{"formula": "α-Al2O3", "sg": "R-3c", "case": "Ge on Al's site next to a vacancy of O, charge -2, spin 1/2, about C1 symmetry, nucleus: Al with 5 O at 1.84 to 2.03 Å, 2.68 Å from the atom with the most spin", "xc": "r²SCAN on HSE06 geometries", "²⁷Al nuclear quadrupole coupling constant (NQCC) [MHz]": -4.47, "spin density integrated over the atom's Voronoi cell [electrons]": 0.058}